Calculations on KPS3 [R3m] with r2SCAN+rVV10 yield a calculated band gap of 2.77 eV.
With HSE06 hybrid DFT, we obtain for rhombohedral LiVF₃ [R-3] an energy of formation of -3.13 eV/atom.
With r2SCAN+rVV10, we obtain for trigonal Na₂TeI₆ [P-31m] an energy of formation of -0.72 eV/atom.
Calculations on rhombohedral LiRuO₃ [R-3] with r2SCAN meta-GGA yield a density of 4.91 g/cm³, an energy above competing phases of 14 meV/atom and a cohesive energy of 4.73 eV/atom.
Calculations on cubic CaFe₃Ti₄O₁₂ [Im-3] with r2SCAN meta-GGA yield a net moment of 0.00 μB/atom.
With r2SCAN meta-GGA, we obtain for trigonal Ba₃Ti₃O₆(BO₃)₂ [P31m] an energy of formation of -3.22 eV/atom.
With DD-r2SCANH with spin-orbit coupling, we obtain for LiAg3Bi2O6 [C2] a calculated band gap of 2.24 eV.
With DFT (PBE), we obtain for orthorhombic SiO₂ [Cmcm] an energy of formation of -2.47 eV/atom. Experiment gives SiO2 (phase not stated) a formation enthalpy of -911 kJ/mol.